Calculated properties

| Compound | Symmetry | Functional | Refractive index n for polarisation along θ = 66° from z, φ = 0° from x | Refractive index for polarisation parallel to the b-axis | Refractive index n for polarisation along θ = 24° from z, φ = 180° from x |
|---|---|---|---|---|---|
| Ag₃GeF₇ | Cm, no. 8 | r2SCAN | 1.640 | 1.708 | 1.761 |